Simulation summary

Fe6O5F7 [C2, no. 5] by r2SCAN+U => cell volume per atom 11 Å^3/atom